| Formula | Space group | Case | Method | Remark | Defect formation enthalpy with the Fermi energy at midgap [eV] | Favoured charge state with the Fermi energy at the middle of the band gap [e] |
|---|---|---|---|---|---|---|
| Ge4SeS3 | No. 2 | germanium-site calcium (Ca_Ge), ordered alloy, Wyckoff site 2i with 3 S neighbors at an average distance of 2.44 Å, chemical potentials of the pure elements | rev-vdW-DF2 with HSE06 band edges | not checked against measurements | -3.21 | 0.00 |